Simulation summary

The reaction O-SiMe3* + AlCl3 → O-AlCl2* + SiMe3Cl (inhibitor's displacement; following O-H* + SiMe3(NMe2) → O-SiMe3* + HNMe2; the grafted Si is bonded to one O of the surface) on hydroxylated α-cristobalite SiO₂(101) with 4.9 single silanols per nm² (periodic surface cell, 1.63 nm²) was studied in RPBE//r²SCAN+rVV10 (remark: not checked against measurements; a higher saddle may lie on the way; other bonds change too), where its ΔE‡ (largest minimum-to-saddle-point energy rise) equals 1.28 eV and its activation energy of the reverse step, largest rise from a minimum to a saddle equals 1.03 eV.
The etch step (*Si)SiCl3 + *Si-Cl → *Si-*Si + SiCl4(g) (SiCl4 leaving, with a neighbour's Cl; once the site has reacted with 2 Cl2) on Si(100)-(2×1) surface with every surface dimer terminated by one Cl per atom (1.18 nm^2 surface supercell) was studied in RPBE//r²SCAN+rVV10 (remark: r2SCAN+rVV10 missed its lab check on barriers; includes the strain of a crowded layer), where its ΔE‡ from an intermediate equals 0.11 eV.